{"compound": "KNa2LaI6", "space_group": "R3, No. 146", "system": "biaxially strained by +1.5% in the (0001) plane", "method": "r²SCAN+D3(BJ)", "remark": "without LO-TO splitting", "highest zone-center phonon [cm-1]": 150}